Simulation summary

DFT (LDA) run on AlB5N4P2 (space group Cm), at 4 gigapascals finished: computed direct band gap = 1.478 eV
DFT-PBE run on Au2Ag2SnSb (space group Pmm2) finished: N(E) within ~0.4 eV of EF = 0.363 states/eV per atom